Computed values

Crystal; Symmetry; Method; Remark; Lowest optical phonon at the zone centre (negative if imaginary) [cm⁻¹]
tetragonal Mn2Fe3Pt5; P4/mmm; PBEsol; not the ground state; 43.73